compound & space group & system & theory & remark & result \\
\hline
K2NiF4-type Sr2MoO4 & - & - & PBEsol+DMFT & - & largest local d moment surviving at long times in the paramagnet 0.860 Bohr magnetons; largest unscreened (instantaneous) d-shell local moment 1.851 Bohr magnetons; quasiparticle mass renormalisation 2.011 \\
Bi2O2Se (bismuth oxyselenide) & I4/mmm & C substituting for Se (C_Se), 1 in 5 & HSE06 hybrid DFT & - & c 12.54 Å; average distance from the dopant site to its 20 nearest neighbors 3.638 Å; atomic volume change ΔΩ/Ω0 6.498 % \\
As2Te3 (diarsenic tritelluride) & - & Cl substituting for Te (Cl_Te) (3-fold site) in a sheet, 8.33% Cl & r²SCAN+D3(BJ) & doubtful: the moment doesn't fit the electron count, so bands are partly filled on this k-mesh & calculated largest eigenvalue gap in the neighborhood of the Fermi level 0.729 eV; calculated energy gap between occupied and unoccupied states 0.000 eV \\
La3Cu2BiO8 & P4mm & Cr substituting for Cu (Cr_Cu) (site 1 of 2), 1 in 4 & DFT (PBEsol) & doubtful: the average over energy may be far from the value at the Fermi level itself, and can even change the other way & DOS within ~0.4 eV of EF 0.180 states/eV per atom \\